Computed values

Formula, Space group, Theory, Result
orthorhombic La2WO6, Pmn21, r²SCAN, electron occupation of the 5d subshell per lanthanum atom 1.1; La 5d-band center vs. VBM (occupied states) -2.63 eV; electron occupation of the 4f subshell per lanthanum atom 0.2; La 4f-band center vs. VBM (occupied states) -1.56 eV; electron occupation of the 5d subshell per tungsten atom 3.0; W 5d-band center vs. VBM (occupied states) -4.11 eV
monoclinic Y2Ni2Zn, C2/c, r²SCAN, electron occupation of the 4d subshell per yttrium atom 2.3; centroid of the occupied Y 4d PDOS (E_F = 0) -2.13 eV; electron occupation of the 3d subshell per nickel atom 8.9; centroid of the occupied Ni 3d PDOS (E_F = 0) -1.96 eV; electron occupation of the 3d subshell per zinc atom 9.9; centroid of the occupied Zn 3d PDOS (E_F = 0) -7.18 eV
tetragonal Lu2Cu2In, P4/mbm, r²SCAN, electron occupation of the 5d subshell per lutetium atom 2.3; centroid of the occupied Lu 5d PDOS (E_F = 0) -2.32 eV; electron occupation of the 4f subshell per lutetium atom 14; centroid of the occupied Lu 4f PDOS (E_F = 0) -4.93 eV; electron occupation of the 3d subshell per copper atom 9.7; centroid of the occupied Cu 3d PDOS (E_F = 0) -3.43 eV
Sc2CoAl4Si2, I4/mmm, r²SCAN, electron occupation of the 3p subshell per silicon atom 3.2; centroid of the occupied Si 3p PDOS (E_F = 0) -3.14 eV